Computed values

Task: estimate the rev-vdW-DF2 result for BH2 adsorbed on Mo(321) precovered with 10.8 F per nm² (1.11 nm² cell).
Answer: nearest surface Mo distance from adsorbate B 2.27 Å, nearest surface Mo distance from adsorbate H 1.85 Å and r$_{max}$(B–H), adsorbate-internal bonds 1.35 Å